Simulation summary

gas-phase dissociation AsMe2(OtBu) → AsMe(OtBu) + CH3 by PBE0-D3(BJ)//ωB97X-D3(BJ) (remark: not checked against measurements) → bond dissociation energy D_0 2.62 eV
gas-phase dissociation P(NH2)(NHtBu)2 → P(NHtBu)2 + NH2 by PBE0-D3(BJ)//ωB97X-D3(BJ) (remark: not checked against measurements) → bond dissociation energy D_0 3.30 eV
AuCl + PF3 dissociation channel of the isolated AuCl(PF3) molecule by CCSD(T)//ωB97X-D3(BJ) (remark: not checked against measurements) → bond dissociation energy D_0 2.37 eV
gas-phase dissociation VCl3(NEt2) → VCl3 + NEt2 by ωB97M-V//ωB97X-D3(BJ) (remark: not checked against measurements) → bond dissociation energy D_0 2.56 eV